Simulation summary

PBE0-D3(BJ) predicts that the gas-phase reaction RuCpMe(CO)2 → RuCpMe(CO) + CO has a d<sub>reactant</sub>(Ru-C), leaving ligand of 1.852 Å, a total bond order to the leaving ligand (Wiberg-Mayer analysis) of 1.09, a relaxed stretching force constant of the bond being broken of 349 N/m, a Σq_Bader over the atoms of the leaving ligand, reactant state of -0.18 e and a D<sub>e</sub> to unrelaxed fragments of 269 kJ mol⁻¹.
PBE0-D3(BJ) gives the gas-phase reaction Ru(C2H4)(CO)4 → Ru(C2H4)(CO)3 + CO a d<sub>reactant</sub>(Ru-C), leaving ligand of 1.934 Å, a total bond order to the leaving ligand (Wiberg-Mayer analysis) of 0.80, a relaxed stretching force constant of the bond being broken of 244 N/m, a Σq_Bader over the atoms of the leaving ligand, reactant state of -0.11 e and a D<sub>e</sub> to unrelaxed fragments of 209 kJ mol⁻¹.
PBE0-D3(BJ) gives the gas-phase reaction Ru(dmp)2 → Ru(dmp) + dmp (dmp: 3-dimethylaminopropyl) a d<sub>reactant</sub>(Ru-C), leaving ligand of 1.993 Å, a d<sub>reactant</sub>(Ru-N), leaving ligand of 2.173 Å, a total bond order to the leaving ligand (Wiberg-Mayer analysis) of 1.28, a Σq_Bader over the atoms of the leaving ligand, reactant state of -0.26 e and a D<sub>e</sub> to unrelaxed fragments of 443 kJ mol⁻¹.